First-principles data

r²SCAN run on PtAu2 (C2/m), uniaxial [100] strain of +1.2% finished: atomic volume = 16.7 Å³/atom
HSE06 run on NiAs-type ScTe, uniaxial [11-20] strain of -1.5% (remark: without LO-TO splitting) finished: maximum zone-center phonon frequency (no LO-TO splitting) = 221 cm^-1
r²SCAN run on MgGeAs2 (Pna21) finished: ΔEf = -0.36 eV per atom
HSE06 run on PdTl2Br6 (Fm-3m) (remark: without LO-TO splitting) finished: maximum zone-center phonon frequency (no LO-TO splitting) = 266 cm^-1
HSE06+BSE run on Lu2Ge2O7 (C2/m) finished: refractive index n at 589 nm with electron-hole interaction = 1.908
PBEsol run on Ba3Ca2As4 (C2/m) finished: lowest zone-centre optic mode frequency (negative when imaginary) = 30.31 cm^-1
HSE06 run on Sr2Ir2AlSi (P4mm) finished: lowest zone-centre optic mode frequency (negative when imaginary) = 105.0 cm^-1
r²SCAN run on L21 NbFe2Al, (110) in-plane biaxial strain of -1% finished: atomic volume = 12.5 Å³/atom
r2SCAN+D4 run on Al3BN4 (P-43m), (110) in-plane biaxial strain of -0.5% finished: atomic volume = 9.1 Å³/atom
PET-OMat-S (machine-learned potential) run on GeSi11 (P-4m2) finished: lowest zone-centre optic mode frequency (negative when imaginary) = 86.80 cm^-1, κl,avg (300 K) = 65.75 W/mK, phonon thermal conductivity κph in the plane normal to c at 300 K = 77.77 W/mK, κL,c(300 K) = 41.71 W/mK, directionally averaged lattice thermal conductivity at 300 K without isotope scattering = 71.15 W/mK
WC run on Hf3SeS2 (Cmcm) finished: density of states within about 0.4 eV of the Fermi energy = 0.327 states/eV per atom
r²SCAN run on GaAl3N3As (Pm), uniaxial [100] strain of +1.6%, laterally clamped finished: average nearest-neighbor distance = 1.974 Å, shortest N–X distance (X in the first shell) = 1.866 Å, largest N–ligand distance in the first coordination shell = 2.157 Å
r²SCAN run on Ag2Li2ZrO4 (C2/m) finished: atomic volume = 12.5 Å³/atom
HSE06 run on In2AlNAs2 (I-4m2), (001) in-plane biaxial strain of +1% finished: calculated min. direct gap = 0.189 eV
PET-MAD-S 1.6 (machine-learned potential) run on AuCu2SbS4 (I-42m), uniaxial [001] strain of -2% (remark: without LO-TO splitting) finished: maximum zone-center phonon frequency (no LO-TO splitting) = 324 cm^-1
r²SCAN run on RbMg4Bi3 (P4/mmm) finished: calculated min. direct gap = 1.060 eV
rVV10 run on Hf4Ta4Se3S (I4mm) finished: atomic volume = 20.2 Å³/atom
HSE06 run on TaMo3 (Immm), under +3% shear between [010] and [001] (remark: without LO-TO splitting) finished: maximum zone-center phonon frequency (no LO-TO splitting) = 273 cm^-1
PBEsol run on MgZrN2 (R-3m) finished: calculated VBM–CBM gap = 1.01 eV
PET-MAD-S 1.6 (machine-learned potential) run on Fr3TeS (P-6) finished: B0 = 14 GPa
r²SCAN run on NaGeCl3 (R3c), +2.25% biaxial strain in the (0001) plane finished: unit cell dimension a = 7.346 Å, unit cell dimension c = 19.66 Å, D_calc = 2.190 g cm⁻³, average nearest-neighbor distance = 2.452 Å, shortest Cl–X distance (X in the first shell) = 2.372 Å, largest Cl–ligand distance in the first coordination shell = 2.372 Å
r²SCAN run on CsLuScF7 (Amm2) finished: average distance from Lu to its 7 nearest neighbors = 2.178 Å
HSE06 run on K2TlVSe4 (I-42m), +1% uniaxial strain along [001] finished: unit cell dimension a = 8.002 Å, unit cell dimension c = 7.875 Å, D_calc = 4.277 g cm⁻³, average nearest-neighbor distance = 2.640 Å, shortest K–X distance (X in the first shell) = 3.305 Å, largest K–ligand distance in the first coordination shell = 3.305 Å
r2SCAN+D3(BJ) run on Ra4AsP3H4 (R3m) (remark: doubtful: it includes the strain energy of another functional's geometry) finished: mixing energy relative to RaAsH and RaPH in the R3m structure = 1.804 meV per atom
vdW-DF run on Mg2AsH (R-3m) finished: atomic volume = 23.2 Å³/atom
r²SCAN run on BaPbBO3Br (P3) finished: atomic volume = 23.2 Å³/atom
QSGW run on SrO (P63/mmc), started as wurtzite finished: calculated VBM–CBM gap = 5.60 eV; vs experiment: SrO (Fm-3m): band gap 5.8 eV
PBEsol+SOC run on Ru5Al2 (R-3m) finished: density of states within about 0.2 eV of the Fermi energy = 0.927 states/eV per atom, maximum spin magnetic moment on a single atom = 1.043 Bohr magnetons, maximum absolute local orbital moment = 0.018 Bohr magnetons
PBEsol run on Y4HfRu (P4/mmm) finished: in-plane ρ0 × λ (⊥ c) = 15.01 10⁻¹⁶ Ω m², out-of-plane (c-axis) ρλ product = 15.56 10⁻¹⁶ Ω m², polycrystalline Poisson's ratio ν (Hill average) = 0.322, longitudinal wave velocity of the polycrystalline aggregate = 3.452 km s⁻¹, speed of sound (shear waves, polycrystal) = 1.770 km s⁻¹, Debye temperature (elastic) = 199.5 K
r2SCAN+rVV10 run on Ti3C2Ga (P6_3/mmc) finished: calculated VBM–CBM gap = 0.00 eV
PET-MAD-S 1.6 (machine-learned potential) run on BaSrZn2SiSn (P3m1) finished: atomic volume = 27.5 Å³/atom
TM run on AuIn2 (I4/mcm) finished: ΔEf = -0.16 eV per atom; vs experiment: AuIn2 (Fm-3m): formation enthalpy -18 kcal/mol (298.15 K)